the gas-phase protolysis SiHCl3 + H2O2 → SiHCl2OOH + HCl
functional: transition-state theory with Eckart tunneling on r2SCAN-D4//ωB97X-D3(BJ)
remark: the same calculation in ωB97M-V missed its lab check on rates
log10(k$_{∞}$/cm³ molecule⁻¹ s⁻¹) at 100 °C: -23.8
log10(k$_{∞}$/cm³ molecule⁻¹ s⁻¹) at 200 °C: -21.8
log10(k$_{∞}$/cm³ molecule⁻¹ s⁻¹) at 300 °C: -20.4
log10(k$_{∞}$/cm³ molecule⁻¹ s⁻¹) at 400 °C: -19.4

the gas-phase addition MoO2(acac)2 + HCl → MoO(acac)2(OH)Cl, acac: acetylacetonate
functional: transition-state theory with Eckart tunneling on PW6B95-D3(BJ)//ωB97X-D3(BJ)
remark: not checked against measurements; part of the path wasn't followed, so the barrier may be higher; may be far slower at low pressure
log10(k$_{∞}$/cm³ molecule⁻¹ s⁻¹) at 100 °C: -24.2
log10(k$_{∞}$/cm³ molecule⁻¹ s⁻¹) at 200 °C: -22.1
log10(k$_{∞}$/cm³ molecule⁻¹ s⁻¹) at 300 °C: -20.7
log10(k$_{∞}$/cm³ molecule⁻¹ s⁻¹) at 400 °C: -19.7

protolysis reaction TaF5(g) + (CH3)2NNH2(g) → Ta(CH3N(CH3)NH)F4(g) + HF(g)
functional: transition-state theory with Eckart tunneling on CCSD(T)//ωB97X-D3(BJ)
remark: the same calculation in ωB97M-V missed its lab check on rates; the pair may be trapped as a complex; its basis overbinds saddles with such heavy atoms, so the barrier is probably too low
log10(k$_{∞}$/cm³ molecule⁻¹ s⁻¹) at 100 °C: -14.9
log10(k$_{∞}$/cm³ molecule⁻¹ s⁻¹) at 200 °C: -15.0
log10(k$_{∞}$/cm³ molecule⁻¹ s⁻¹) at 300 °C: -15.0
log10(k$_{∞}$/cm³ molecule⁻¹ s⁻¹) at 400 °C: -15.0

gas-phase abstraction Ni(EtCp)2 + OH → Ni(cyclo[C(CHCH3)CHCHCHCH])(EtCp) + H2O
functional: transition-state theory with Eckart tunneling on PBE0-D3(BJ)//ωB97X-D3(BJ)
remark: not checked against measurements; overstated, as the saddle lies below the reactants
log10(k$_{∞}$/cm³ molecule⁻¹ s⁻¹) at 100 °C: -10.6
log10(k$_{∞}$/cm³ molecule⁻¹ s⁻¹) at 200 °C: -11.3
log10(k$_{∞}$/cm³ molecule⁻¹ s⁻¹) at 300 °C: -11.8
log10(k$_{∞}$/cm³ molecule⁻¹ s⁻¹) at 400 °C: -12.1